Calculated properties

Calculations on the etch step (*C)3CH + HF(g) → (*C)2CHF + *CH (HF breaking the C-C back bond) on diamond(111) bearing one H atom on each of its top C atoms (computational cell spanning 0.88 nm² in the surface plane) with r2SCAN+rVV10 yield a C-F distance at the transition state (a bond that the reaction forms) of 1.82 Å, a C-H distance at the transition state (a bond that the reaction forms) of 1.06 Å, a scissile F–H bond length in the transition structure of 1.86 Å, a scissile C–C bond length in the transition-state geometry of 2.39 Å and a lower bound on the wavenumber of the unstable (imaginary) mode at the TS of 415 cm^-1.